Computed values

- In2Te2Se (space group R-3m, No. 166): r2SCAN+rVV10 incompressibility 31 GPa
- ordered Mg0.25Zn0.75Se (space group P-43m, No. 215): DFT-r2SCAN incompressibility 61 GPa
- SbO2(OH) (space group Fdd2): DFT-r2SCAN incompressibility 100 GPa
- AgMg2InTe4 (space group I-42m, No. 121): r2SCAN+rVV10 incompressibility 41 GPa
- BeSiAsP (space group Cc, No. 9): r2SCAN+rVV10 incompressibility 93 GPa
- Cr4GeSe8 (space group F-43m): DFT-r2SCAN incompressibility 54 GPa
- BaVSi2O7 (space group Cmcm): r2SCAN+U incompressibility 101 GPa
- SrSm3Mn4O12 (space group Pm, No. 6): DFT-r2SCAN incompressibility 186 GPa
- LaFe9Si4 (space group I4/mcm, No. 140): DFT-r2SCAN incompressibility 115 GPa
- LaMn2Si2 (space group I4/mmm, No. 139): DFT-PBEsol incompressibility 122 GPa
- LuMnSn2 (space group C2/m): DFT-r2SCAN incompressibility 57 GPa
- ZrCoGe2 (space group P4/nmm, No. 129): DFT-r2SCAN incompressibility 118 GPa